Simulation summary

rSCAN gives cubic CoN (space group F-43m) (P = 6 GPa) a theoretical E_g of 0.00 eV. GW (G₀W₀@HSE06) gives orthorhombic B5N3PAs (space group Imm2) (+2.25% shear, axes [001] and [100]) a theoretical E_g of 1.61 eV. DFT (r2SCAN) gives tetragonal Mg4Rh4PbSi3 (space group I4mm) a DOS near E_F (about ±0.4 eV) of 0.403 states/eV per atom. HSE06+D3 predicts that monoclinic TiSe2I2 (space group C2/m) has a lowest zone-centre optic mode frequency (negative when imaginary) of 48.79 cm^-1. DFT (r2SCAN) predicts that tetragonal Y5In (space group P4/mmm) (remark: without LO-TO splitting) has a highest Γ-point phonon frequency of 145 cm^-1. DFT (PBEsol) gives tetragonal MnCo2FeN (space group P4/mmm) a DOS near E_F (about ±0.2 eV) of 0.849 states/eV per atom, a spin polarization ratio near the Fermi energy of -5.89 %, a G_Hill of 125.3 GPa, an aggregate Young's modulus Y (VRH) of 320.3 GPa, an elastic stiffness constant C11 of 421.6 GPa and an elastic stiffness constant C12 of 158.2 GPa. PET-OMat-S (machine-learned potential) predicts that orthorhombic Mo4Rh3Pt (space group Cmm2) has a G_Hill of 118.6 GPa, an aggregate Young's modulus Y (VRH) of 308.8 GPa, a Poisson's ratio (Voigt–Reuss–Hill average) of 0.301, a v_L (polycrystal) of 5.806 km s⁻¹, a v_t (polycrystal) of 3.096 km s⁻¹ and an elastic Debye temperature θ_D of 418.6 K. SevenNet-0 (machine-learned potential) gives tetragonal RbK2ReO4 (space group I-4) ((001)-plane biaxial strain: +1.6%, cell clamped out of plane) (remark: without LO-TO splitting) a highest Γ-point phonon frequency of 745 cm^-1.